reaction Ir(EtCp)(cod)* + O* → Ir(cyclo[CCH2CH2CHCHCH2CH2CH])(EtCp)* + OH* on Ir(211), cod: 1,5-cyclooctadiene by RPBE//rev-vdW-DF2 (remark: an adsorbate's ring lies on the surface, and has nearly left its metal; the barrier may be far too high, as the path may not begin at the reactant's lowest pose) -> Ea relative to separately adsorbed reactants 1.24 eV
reaction Cu(P(CH3)3)(acac)* + H* → Cu(P(CH3)3)* + Hacac* on Al/Cu-terminated η2-CuAl(001) (axes b < c < a), Hacac: acetylacetone (enol), acac: acetylacetonate by r²SCAN+rVV10//rev-vdW-DF2 (remark: the same calculation in rev-vdW-DF2 missed its lab check; the path's real top is probably higher; only an estimate, as no saddle converged) -> Ea relative to separately adsorbed reactants 1.59 eV
surface reaction AlH3I* + ZrI3* → ZrHI3* + AlH2I* on Al-terminated D0_23-ZrAl3(110) by r²SCAN+rVV10//rev-vdW-DF2 (remark: the same calculation in rev-vdW-DF2 missed its lab check) -> Ea relative to separately adsorbed reactants 0.19 eV
surface step Al(CH3)2Cl2* + RuCl3* → Ru(CH3)Cl3* + Al(CH3)Cl2* on the Al/Ru-terminated (110) face of RuAl by rev-vdW-DF2 (remark: this method missed its lab check; a bond is so stretched that an adsorbate may be little more than its pieces; close to its periodic image, so may depend on the cell's size; only an estimate, as no saddle converged) -> Ea relative to separately adsorbed reactants 0.06 eV
reaction MoHCp(CO)3* + H* → MoH(CO)3* + CpH* on Mo(110) precovered with 11.4 H per nm², supercell area of 1.75 nm² by rev-vdW-DF2 (remark: this method missed its lab check on clean surfaces' barriers; it may split as it lands; the barrier may be far too high, as the path may not begin at the reactant's lowest pose; the path's real top is probably higher; only an estimate, as no saddle converged) -> Ea relative to separately adsorbed reactants 4.17 eV
the reaction MoF5* + SiI3* → MoF4* + SiFI3* on Si-terminated hexagonal MoSi2(10-11) by RPBE//rev-vdW-DF2 (remark: the surface itself rearranges; an adsorbate has partly split; the path's real top is probably higher; only an estimate, as no saddle converged) -> Ea relative to separately adsorbed reactants 1.38 eV
reaction Ru(C2H5)Cp(CO)2* + H* → Ru(C2H5)(CO)2* + CpH* on Ru(10-11) by rev-vdW-DF2 (remark: this method missed its lab check; the saddle is only one stage's, and another may be higher; DFT didn't follow the whole path) -> Ea relative to separately adsorbed reactants 0.90 eV
the reaction Cu(dmap)* + H* → Cu* + Hdmap* on Al/Cu-terminated θ-CuAl2(101), Hdmap: 1-dimethylamino-2-propanol, dmap: 1-dimethylamino-2-propoxide by optB88-vdW//rev-vdW-DF2 (remark: the same calculation in rev-vdW-DF2 missed its lab check; the surface itself rearranges; only an estimate, as no saddle converged) -> Ea relative to separately adsorbed reactants 1.48 eV
reaction Rh(hfac)(CO)2* + H* → Rh(CO)2* + Hhfac* on Rh(111) precovered with 7.6 H per nm², 1.57 nm² cell, Hhfac: hexafluoroacetylacetone (enol), hfac: hexafluoroacetylacetonate by RPBE//rev-vdW-DF2 (remark: the barrier may be too low, as DFT didn't follow the whole path; DFT didn't follow the whole path) -> Ea relative to separately adsorbed reactants 0.77 eV
Si3H8* + Br* → SiH3SiH2SiH2* + HBr* at the Si-terminated (110) facet of Mo3Si with 7.4 Br per nm² already preadsorbed, supercell area of 1.35 nm² by optB88-vdW//rev-vdW-DF2 (remark: the same calculation in rev-vdW-DF2 missed its lab check on clean surfaces' barriers; it may split as it lands; the barrier may be too high, as the path starts above the reactants' lowest state; the layer rearranges into a higher form than its reference, and a lower one may exist) -> Ea relative to separately adsorbed reactants 2.37 eV
reaction TiCp2* + H* → Ti(Cp)* + CpH* on Si-terminated C49-TiSi2(021) (axes a < c < b) by r²SCAN+rVV10//rev-vdW-DF2 (remark: the same calculation in rev-vdW-DF2 missed its lab check; the surface itself rearranges; the saddle is only one stage's, and another may be higher; DFT didn't follow the whole path) -> Ea relative to separately adsorbed reactants 1.09 eV
the reaction Hf(N(CH3)2)* + H* → Hf* + HN(CH3)2* on Hf/N-terminated HfN(100) by r²SCAN+rVV10//rev-vdW-DF2 (remark: the same calculation in rev-vdW-DF2 missed its lab check; the saddle is only one stage's, and another may be higher; DFT didn't follow the whole path) -> Ea relative to separately adsorbed reactants 2.16 eV
Ni(tmeda)Cl2* + Al(CH3)2Cl* → Ni(tmeda)Cl* + Al(CH3)2Cl2* on Al-terminated NiAl(100), tmeda: tetramethylethylenediamine by r²SCAN+rVV10//rev-vdW-DF2 (remark: the same calculation in rev-vdW-DF2 missed its lab check; the barrier may be far too high, as the path may not begin at the reactant's lowest pose) -> Ea relative to separately adsorbed reactants 1.50 eV
surface reaction HCl* + O* → OH* + Cl* on the Al-terminated Ni2Al3(10-11) surface by RPBE//rev-vdW-DF2 -> Ea relative to separately adsorbed reactants 0.06 eV
reaction Pt(acac)* + O* → Pt* + CH3C(O)2CHC(CH3)O* on Pt(111), acac: acetylacetonate by r²SCAN+rVV10//rev-vdW-DF2 (remark: the same calculation in rev-vdW-DF2 missed its lab check; the path may rise further; the barrier may be too low, as DFT didn't follow the whole path; only an estimate, as no saddle converged) -> Ea relative to separately adsorbed reactants 1.62 eV
reaction Co(Me-amd)* + H* → Co* + HMe-amd* on Co/Si-terminated CoSi2(110), HMe-amd: N,N'-dimethylacetamidine, Me-amd: N,N'-dimethylacetamidinate by rev-vdW-DF2 (remark: this method missed its lab check) -> Ea relative to separately adsorbed reactants 1.04 eV